Relaxed structures from a DFT study of a free-standing (210) film of 3 cation layers cut from antipolar orthorhombic (Pbca) HfO2; indexed on a 10.0 × 5.2 × 5.0 Å cell, bare

They can include metastable forms, forms that only their symmetry keeps from distorting, and reference structures, such as a clean host or a free molecule. Many lattices were held, and may come from another functional. Learned potentials proposed many of the starting structures, and made any amorphous part.

A film (12 Hf and 24 O atoms), relaxed in r2SCAN+rVV10:
36
Lattice="5.0416 0 0 0 14.4336 0 0 0 19.1" pbc="T T F"
O 3.613 9.631 7.014
O 4.216 2.262 7.363
O 3.147 5.813 7.393
Hf 2.949 7.808 7.657
Hf 3.744 0.394 8.016
Hf 3.847 11.325 8.052
O 5.035 12.986 8.061
Hf 4.005 4.122 8.157
O 1.178 8.361 8.181
O 2.588 12.911 8.281
O 2.002 1.128 8.481
O 0.497 5.274 8.526
O 2.578 10.692 9.53
O 3.33 7.931 9.572
O 0.042 10.766 9.597
O 4.553 0.672 9.775
O 2.662 3.666 9.756
O 0.06 3.354 9.912
Hf 1.293 12.546 9.888
Hf 1.295 9.045 10.122
Hf 1.365 1.783 10.237
Hf 1.308 5.18 10.356
O 0.726 7.116 10.696
O 1.98 14.263 10.783
Hf 3.696 10.852 11.291
O 4.552 12.776 11.258
O 3.146 5.603 11.405
Hf 3.884 7.52 11.392
Hf 3.971 3.549 11.538
Hf 3.827 0.232 11.552
O 2.58 9.024 11.746
O 4.993 9.279 11.693
O 2.004 11.766 11.656
O 2.653 2.007 11.809
O 0.035 1.725 12.011
O 0.521 4.611 12.086
